{"compound": "CsCuMoTe4", "space_group": "I-4", "system": "temperature: 300", "method": "HSE", "lattice thermal conductivity along the most conductive direction at 300 K from the Boltzmann transport equation with HSE06 [W/m-K]": 1.01, "average lattice thermal conductivity without isotope scattering at 300 K from the Boltzmann transport equation using HSE06 [W/m-K]": 0.48, "four-phonon scattering rate normalized to the total rate for heat-carrying phonons at 300 K (BTE at the HSE06 level) [%]": 24.2, "cutoff MFP giving half of the total lattice thermal conductivity at 300 K by the BTE with the HSE06 hybrid functional [nm]": 5.6, "300 K lattice thermal conductivity (LTC) along a from the Peierls–Boltzmann equation using HSE06 [W/m-K]": 0.21, "lattice thermal conductivity along the b axis at 300 K from the Boltzmann transport equation with HSE06 [W/m-K]": 0.21}